First-principles data

r²SCAN gives a Hf dopant on an Al site in aluminum diboride [P6/mmm] (1/18 substitution) a N(E) within ~0.4 eV of E_F of 0.104 states/eV per atom.